Sr2RuCuZn6 in C2/m (+2% biaxial strain in the (001) plane) was studied in hybrid DFT (HSE06), where its density of states within about 0.2 eV of the Fermi level equals 0.307 states/eV per atom, its energy relative to the unstrained cell equals 2.828 meV/atom and its mean in-plane stress, positive in tension equals 1.046 GPa.
monoclinic Ge3Se4 in C2/m, No. 12 (biaxially strained by +1.6% in the (010) plane) was studied in hybrid DFT (HSE06), where its density of states within about 0.2 eV of the Fermi level equals 0.298 states/eV per atom.
Within DFT-LDA, Cd3N in P-6m2 is found to have a density of states within about 0.2 eV of the Fermi level of 0.552 states/eV per atom and a mean Fermi velocity of 4.737 10⁵ m/s.
Within DFT (r2SCAN), tetragonal PdTa4 in I4/m, No. 87 (P = 2.5 GPa) is found to have a density of states within about 0.2 eV of the Fermi level of 0.834 states/eV per atom.
Within r²SCAN+SOC, L10 RhV (-1% strain applied along the [100] axis) is found to have a density of states within about 0.2 eV of the Fermi level of 1.030 states/eV per atom, a mean Fermi velocity of 4.605 10⁵ m/s, an energy relative to the unstrained cell of 1.387 meV/atom and a uniaxial stress, positive in tension of -3.592 GPa.
tetragonal InAg2SbSe4 in I-4m2, No. 119 ((001) plane strained biaxially by +1%, remaining dimensions unchanged) was studied in hybrid DFT (HSE06), where its density of states within about 0.2 eV of the Fermi level equals 0.160 states/eV per atom.
monoclinic Ta2FeTeS5 in Cm, No. 8 was studied in MGGAC, where its density of states within about 0.2 eV of the Fermi level equals 0.144 states/eV per atom, its spin polarisation near the Fermi level equals -24.25 % and its largest spin moment on one atom equals 2.460 μB.
Within DFT (PBEsol), sudovikovite (PtSe2) is found to have a density of states within about 0.2 eV of the Fermi level of 0.234 states/eV per atom and a mean Fermi velocity of 3.708 10⁵ m/s.
Within DFT (PBEsol), Au6InSb in I4/mmm is found to have a density of states within about 0.2 eV of the Fermi level of 0.299 states/eV per atom, a shear modulus (Hill average) of 24.50 GPa, a Young's modulus (Hill average) of 69.13 GPa, an elastic constant C11 of 172.6 GPa, an elastic constant C12 of 76.91 GPa and an elastic constant C13 of 119.4 GPa.
cubic Pt7Hf in Fm-3m, No. 225 was studied in MVS, where its density of states within about 0.2 eV of the Fermi level equals 0.895 states/eV per atom.
Within HSEsol, tetragonal Al5CuRh4 in P4/mmm, No. 123 ((001) plane strained biaxially by +2.4%, remaining dimensions unchanged) (remark: doubtful) is found to have a density of states within about 0.2 eV of the Fermi level of 0.172 states/eV per atom.
tetragonal Ni3Pt4Ir in I4/mmm, No. 139 was studied in AM05, where its density of states within about 0.2 eV of the Fermi level equals 1.657 states/eV per atom, its spin polarisation near the Fermi level equals -34.16 % and its largest spin moment on one atom equals 0.527 μB.
Within LAK, RuIrCo in P3m1 (at 4 GPa) is found to have a density of states within about 0.2 eV of the Fermi level of 0.787 states/eV per atom, a spin polarisation near the Fermi level of -3.63 % and a largest spin moment on one atom of 2.203 μB.
orthorhombic BiSn3InCu3 in Pmm2, No. 25 was studied in DFT (PBEsol), where its density of states within about 0.2 eV of the Fermi level equals 0.358 states/eV per atom.
rhombohedral Zn2PdMg4 in R-3m, No. 166 was studied in HISS, where its density of states within about 0.2 eV of the Fermi level equals 0.257 states/eV per atom.
Ti3GaC in Pm-3m (+3% biaxial strain in the (001) plane, other dimensions held) was studied in HSEsol+SOC, where its density of states within about 0.2 eV of the Fermi level equals 0.476 states/eV per atom, its energy relative to the unstrained cell equals 33.15 meV/atom and its mean in-plane stress, positive in tension equals 11.83 GPa.